Simulation summary

compound	symmetry	case	method	remark	ΔH_f [eV atom⁻¹]	measured
ZrSiC₂	#156	P3m1-ordered, unlike-pair fraction 12%	PET-OMAD-S (machine-learned potential)	-	-0.06	-
YAl₂GaN₄	#65	-	PET-MAD-S 1.6 (machine-learned potential)	-	-1.04	-
Ge₂Sc₂Te₅	#164	P3̄m1-ordered, unlike-pair fraction 14%	rev-vdW-DF2	-	-0.70	-
SnC₃Si	#160	-	PBE	-	0.85	-
Sn3Si3C4Ge2	P3m1	-	LDA	doubtful: it includes the strain energy of another functional's geometry	0.50	-
Hf₄NbC₅	#139	-	MS2	doubtful: it includes the strain energy of another functional's geometry	-0.92	-
RuCoPdSi6	Imm2	-	PBEsol	-	-0.43	-
LuGa₂AlSe₆	#146	-	optB88-vdW	-	-0.90	-
Y₂GaInN₄	#160	-	LAK	doubtful: it includes the strain energy of another functional's geometry	-0.88	-
Hf₄ZrFeAs₉	#85	-	PBE	-	-0.72	-
PbSi₂Ge₃	#20	-	PBE	-	0.15	-
BaSrFeH₆	#216	-	PBE	-	-0.58	-
Pb₄SSeTe₂	#6	-	LDA	doubtful: it includes the strain energy of another functional's geometry	-0.40	-
Hg₂SSe	#115	-	PBEsol	doubtful: it includes the strain energy of another functional's geometry	-0.21	-
LaSc₂LuO₆	#155	-	PBEsol	doubtful: it includes the strain energy of another functional's geometry	-3.52	-
LuNi₃Si₇	#167	-	PBE	-	-0.39	-
FeNiB₂	#26	-	PBEsol	-	-0.41	-
Cu₃CTe	#47	-	PET-OMAD-S (machine-learned potential)	-	0.52	-
NiAl	#166	-	LDA	-	-0.44	NiAl (B2, Pm-3m): formation enthalpy = -120 kJ/mol, or -0.61 eV/atom
Ba₃ZrTi₂S₉	#99	-	PBEsol	-	-1.75	-
Ag₃In₃SnSb	#6	-	r2SCAN+rVV10	doubtful: it includes the strain energy of another functional's geometry	0.05	-
TlCuZrS3	Cmcm	-	LDA	doubtful: it includes the strain energy of another functional's geometry	-1.09	-
MoWS₂Te₂	-	two-dimensional structure	r²SCAN	-	-0.48	-
NaBiTe₂	#123	-	LAK	doubtful: it includes the strain energy of another functional's geometry	-0.41	-